Compound & Symmetry & Case & Method & Remark & Result \\
\hline
Al/Ta co-substituted rutile TiO$_2$ (1 Al and 1 Ta per 8 f.u., each replacing one Ti) & - & lowest-energy arrangement considered, +2% biaxial epitaxial strain, (001) film, space group Cm, No. 8, ideal rutile axes ordered a ≤ b & GGA-PBEsol & the same calculation in PBEsol on the r2SCAN+rVV10 structure missed its lab check & electronic contribution to the permittivity along a 6.10; relative permittivity at optical frequencies for E ∥ b 6.10; high-frequency dielectric constant along c 7.38 \\
rutile TiO2 with 1 Sn for Ti in 8 formula units & - & stress-free, space group C2/m, the ideal rutile cell's axes a ≤ b & DFT-LDA & the same calculation in r2SCAN+rVV10 missed its lab check; undoped rutile TiO2 comes out much too soft & soft-mode frequency along the a axis 34 cm⁻¹; soft-mode frequency along the b axis 34 cm⁻¹; frequency of the soft mode polarized along c 93 cm⁻¹; fractional soft-mode contribution to ε$_{ion}$ along a 0.70; soft-mode fraction of the ionic dielectric constant along b 0.70; soft-mode fraction of the ionic dielectric constant along c 0.53 \\
amorphous Al2O3 on amorphous InGaZnO4 & - & Al atom (bonded to 5 O at 1.81 to 2.02 Å; 4.7 Å into the amorphous Al2O3 from the interface) in a stack & HSE & one small model of the interface & Al IAO charge (ground state) 1.31 e \\
gas-phase dissociative ionization e⁻ + C2HF3 → CHF=CF + F⁺ + 2 e⁻ & - & parent molecule: trifluoroethylene & PBE0-D3(BJ)//ωB97X-D3(BJ) & - & 0 K thermochemical threshold energy 22.83 eV \\
unsupported 6-cation-layer HfO$_2$ (110) slab cleaved from the tetragonal P42/nmc phase & - & top and bottom surfaces each with 1 NH$_3$ added per 26 Å², Miller indices of the 3.6 × 3.6 × 5.2 Å cell & r2SCAN+rVV10 & not checked against measurements; the film left that phase as it relaxed, and what it became depends on the search & surface excess stress per side of the slab, parallel to the 5.04 Å cell axis (negative if compressive) -4.95 N/m; excess stress per surface transverse to the 5.04 Å cell edge (positive values tensile) 0.32 N/m; magnitude of the excess stress σ$_{xy}$ per face (x along the 5.04 Å cell edge) 0.99 N/m \\
amorphous SiO$_2$ surface model (OH coverage = 4.1 nm⁻²) & - & band of the Si-O stretch of O bonded to Hf and Si (the lower in wavenumber of 2 such; one mode per cell) at the reacting site after the step O-H* + O-Hf(C5H5)(NMe2)2* → (O)2Hf(C5H5)(NMe2)* + HNMe2 (earlier: HfCp(NMe2)3 binds at O-H and loses NMe2 as HNMe2), 1.5 nm² surface cell & GGA-PBEsol & not checked against measurements; one small patch, and a learned potential made the glass; the product may have lower forms & IR intensity per cell with the field normal to the surface 1.0 km/mol \\
an isolated pair of neutral Zn and Mo atoms & - & lowest electronic state found & scalar-relativistic r2SCAN & - & energy separation of the two lowest-lying electronic configurations found at an internuclear distance of 0.8 Å 0.40 eV; energy separation of the two lowest-lying electronic configurations found at an internuclear distance of 0.9 Å 0.32 eV; energy separation of the two lowest-lying electronic configurations found at an internuclear distance of 1 Å 0.01 eV; energy separation of the two lowest-lying electronic configurations found at an internuclear distance of 1.1 Å 0.24 eV; energy separation of the two lowest-lying electronic configurations found at an internuclear distance of 1.2 Å 0.23 eV; energy separation of the two lowest-lying electronic configurations found at an internuclear distance of 1.3 Å 0.56 eV \\
ligand redistribution SiHCl$_3$(g) + AlI$_3$(g) → SiHCl$_2$I(g) + AlClI$_2$(g) & - & - & CCSD(T)//ωB97X-D3(BJ) & not checked against measurements; its basis overbinds saddles with such heavy atoms, so the barrier is probably too low & H(TS) − H(separated reactants) at 298 K on the singlet (S = 0) surface 61.1 kJ mol⁻¹ \\
indium gallium oxide (amorphous, 1 In per 5 Ga) & - & Ga atom (bonded to 5 O at 1.84 to 2.25 Å), melt-quench model no. 2, without defects & r2SCAN with semicore states & such values missed their lab check; a learned potential made the glass & nuclear quadrupole coupling constant C_Q of ⁷¹Ga -21.1 MHz \\
Cl substituting for Co at the coincidence interface of Si-terminated CoSi2(111) with N-terminated WC-type TaN(0001) & - & optimal segregation site, A = 0.86 nm² per solute, coincidence lattice of 7:12 surface meshes, azimuthal rotation 10.9°, TaN strained by -2.2% and -2.2% & r²SCAN & an idealized interface, with no sites tried inside the TaN; a lower structure may exist; the clean interface may be only metastable & minimum Cl-Si distance from the solute 2.45 Å; minimum Cl-N distance from the solute 2.69 Å; Cl solute charge from Bader analysis -0.80 e; chlorine solute atomic volume from Voronoi analysis 15.2 Å^3 \\
amorphous In-Ga-Zn oxide (In:Ga:Zn = 1:3:6) & - & Zn atom (neighbours O at 1.86, 1.91 and 1.93 Å; nearest metal Ga at 3.03 Å; 2.18 Å from the defect) at an O vacancy (charge +1; the missing O was bonded to 1 In, 2 Ga and 1 Zn; nearest metals Ga at 1.7 Å, Zn at 2.2 Å, In at 2.6 Å, Ga at 2.8 Å and Ga at 3.1 Å) & HSE06 on r2SCAN geometries & a learned potential made the glass; this form is never the stable one in HSE06 & s-projected atomic spin population (PAW sphere) 0.006 electrons; p component of the local spin magnetization in the PAW sphere 0.011 electrons; d-projected spin population within the atomic PAW sphere 0.006 electrons \\
TaC & Fm$\bar{3}$m & O randomly substituted for C, 2.9 defects per 100 lattice sites, i.e. 6% of the C sublattice & GGA-PBEsol & - & mass density 14.6 g/cc; (V − V$_{perfect}$)/V$_{perfect}$ at equal number of lattice sites (uncertainty ≥ 0.5 pp) 0.3 % \\
CH$_2$C(CH$_2$)NH$_2$ adsorbed at the Ni-terminated (100) face of δ-Ni$_2$Si, with axes b < a < c & - & - & r2SCAN+rVV10//rev-vdW-DF2 & the same calculation in rev-vdW-DF2 missed its lab check & formation energy referenced to gas-phase CH$_4$, NH$_3$ and H$_2$ 2.09 eV \\
isolated neutral Ga–Re atom pair & - & lowest electronic state found, relative to the separated-atom limit & scalar-relativistic CCSD(T) & not checked against measurements; lacks spin-orbit coupling, which matters here & interaction energy at a separation of 1.8 Å 3.872 eV; interaction energy at a separation of 2 Å 0.697 eV; interaction energy at a separation of 2.2 Å -0.316 eV \\
GaN & - & Co at the Ga position (CoGa) & r2SCAN with HSE06 band edges & such peaks were too low in GaN; this method missed its lab check on levels & luminescence peak if a centre of charge -1 captures a hole radiatively 1.44 eV \\
product complex (PC) of Si(OCH$_3$)$_3$(CH$_2$CH$_2$CH$_3$)(g) + HOSiH$_2$OSiH$_2$OH(g) → Si(OCH$_3$)$_2$(CH$_2$CH$_2$CH$_3$)(OSiH$_2$OSiH$_2$OH)(g) + CH$_3$OH(g) & - & singlet; path: proton relay through the neighboring OH; second reactant: a molecular model of a pair of neighbouring silanols; surface modeled: silica & ωB97X-D3(BJ) & - & entropy minus the summed entropies of the isolated reactants, all at 1 bar and 298 K -197.5 J/(mol K); sum of Hirshfeld charges on the atoms of the first reactant 0.17 e \\
an extra Co atom in hydrogenated amorphous silicon nitride (SiN:H) with 20% H & - & charge +1, Fermi level at mid-gap, mean over cells' lowest sites & DD-PBE0 on r2SCAN geometries & not checked against measurements; the glass is a bond-switching model; the glass settled further in some cells & incorporation energy relative to an isolated Co atom -2.20 eV \\
InGaZnO$_4$ in a low-density amorphous state at 5.53 g/cm³ & - & In atom (bonded to 5 O; to 6 O without the defect; 2.57 Å from the defect) at an O vacancy holding two H (charge +2; as one H on metal and a hydroxyl; the missing O was bonded to 4 In; nearest metals In at 2.3 Å, In at 2.3 Å, In at 2.3 Å, In at 2.6 Å and Ga at 3.6 Å) & r²SCAN & not checked against measurements; a learned potential made the glass; without the cell's charged background, about 0.2 eV higher per unit of positive charge; with the core hole its sign may differ & In 1s XPS binding energy shift (initial-state approximation) referenced to the mean of all In sites in the defect-free film 0.59 eV; defect-induced initial-state shift in the In 1s binding energy of the same atom 0.20 eV \\
CHCHCC on Mo(111) & - & - & rev-vdW-DF2 & this method missed its lab check & formation energy with CH$_4$(g) and H$_2$(g) as reference states 3.20 eV \\
process SiFCl$_2$Br(g) + e⁻ → SiFClBr(g) + Cl⁺(g) + 2e⁻ & - & - & ωB97M-V//ωB97X-D3(BJ) & not checked against measurements & 0 K thermochemical threshold energy 17.79 eV \\
amorphous Si$_3$N$_4$ with surface densities of 4.3 NH$_2$ and 4.3 NH per nm² & - & reaction N-H* + MoO2Cl2 → N-MoO2Cl* + HCl at a full inhibitor layer of 1,2-ethanedithiol (bound by ethanedithiol + NH2* → C2H5S2* + NH3; 3.4 per nm²), less one molecule per cell,, lateral cell area 1.16 nm², under 10 Pa of gas & transition-state theory on rev-vdW-DF2//r2SCAN+rVV10 & not checked against measurements; an unconfirmed saddle; its edge-sharing tetrahedra may be unusually reactive; one patch of a glass that a learned potential made; the reference layer relaxed to a lower form; the slab has a lower form; with estimated vibrations & log10(k/s⁻¹) from the adsorbed state at 400 °C 5.9 \\
amorphous In-Ga-Zn oxide (In:Ga:Zn = 2:3:1) & - & Ga atom (bonded to 4 O; 3.25 Å from the defect) at interstitial H (charge -1; as H on metal; nearest metals Ga at 1.8 Å, In at 2.0 Å, Ga at 2.8 Å, Ga at 3.0 Å and Ga at 3.2 Å) & r²SCAN & such values missed their lab check; a learned potential made the glass; usually not the lowest form at this charge & nuclear quadrupole coupling constant C_Q of ⁷¹Ga -11.6 MHz; electric-field-gradient (EFG) asymmetry η 0.51 \\
solid Mo(C2HF2N)(CO)5 (C2HF2N has SMILES [C-]#[N+]C(F)F) & - & molecular crystal, space group P-1, 2 formula units per primitive cell, hypothetical packing copied from the Cr analogue & rev-vdW-DF2 & this method missed its lab check on differences between like compounds; melting and decomposition are ignored; this method overstates metal-organics' vapor pressures, on average over tenfold; a very soft mode may overstate the entropy and pressure; this functional's sublimation energies depend on the pseudopotentials & log10(p$_{vap}$/Pa) at -75 °C -3.1; log10(p$_{vap}$/Pa) at -25 °C 1.5; log10(p$_{vap}$/Pa) at 25 °C 4.4; sublimation temperature at 1 Torr vapor pressure 258 K \\
gaseous c-C4F8O⁺ & - & doublet, cation of: octafluorotetrahydrofuran & ωB97X-D3(BJ) & - & maximum Hirshfeld atomic spin population for F 0.10; lowest spin population on an individual carbon atom from Hirshfeld analysis 0.01; maximum Hirshfeld atomic spin population for C 0.28; unpaired spin population on oxygen from Hirshfeld analysis 0.12 \\
gaseous SnH3Ph & - & name: trihydrido(phenyl)tin & ωB97M-V without VV10//ωB97X-D3(BJ) & - & molecular dipole moment 0.77 D \\
Cu$_4$TlSe$_3$ & P4/mmm & cell and coordinates from the r²SCAN meta-GGA & HSE & - & ⟨v$_F$⟩ 4.95 ×10⁵ m/s \\
HfCl$_4$ precursor or reactant on an unpassivated cubic TaN (100) surface, distorted & - & adsorbed without dissociation, 0.65/nm² & vdW-DF2 & the thin slab distorts; the surface is metastable, as it has a lower form & shortest Hf(adsorbate)-N(surface) bond length 2.01 Å \\
one C atom on free-standing monolayer h-BN with a divacancy & - & - & rev-vdW-DF2 on r2SCAN+rVV10 geometries & r2SCAN+rVV10 missed the one such barrier measured; only between two bound sites, not for getting free; the top is a crossing of two spin states, not a saddle; partly strain, at r2SCAN+rVV10's lattice constant & E$_a$ for sheet penetration from the landing site 0.84 eV \\
amorphous In-Zn oxide (In:Zn = 1:5) & - & O atom (bonded to 1 In and 3 Zn at 2.00 to 2.18 Å), defect-free, quenched sample 1 & LAK on r2SCAN geometries & such values missed their lab check; a learned potential made the glass & ¹⁷O C_Q 5.42 MHz \\
the gas-phase dissociative ionization e⁻ + SnF4(C2H4) → SnF3(C2H4)⁺ + F + 2 e⁻ & - & - & B2GP-PLYP-D3(BJ)//ωB97X-D3(BJ) & not checked against measurements & 0 K thermochemical threshold energy 12.62 eV \\
short-circuited metal-ferroelectric-metal capacitor of P4mm PbZr$_{0.5}$Ti$_{0.5}$O$_3$(001) with NiO$_2$-terminated LaNiO$_3$(001) as the metal & - & 17 cation planes thick, ending in PbO, ordered alloy, cubic perovskite LaNiO3 strained to fit the film, abrupt single-domain model & r2SCAN+rVV10 & not checked against measurements & minimum in-plane principal strain applied to the electrode to match the film (positive for tension) 5.1 %; highest eigenvalue of the in-plane strain tensor of the electrode matched to the film (tension positive) 5.1 % \\
Rh(acac)(CO)2 adsorbed on Rh(111) precovered with 5.1 H per nm² & - & 1.57 nm² cell, acac: acetylacetonate & optB88-vdW//rev-vdW-DF2 & the same calculation in rev-vdW-DF2 missed its lab check on clean surfaces & adsorption energy, with more negative values meaning stronger binding -3.21 eV; coverage-induced change in adsorption energy from the clean surface (positive if weaker) 0.06 eV \\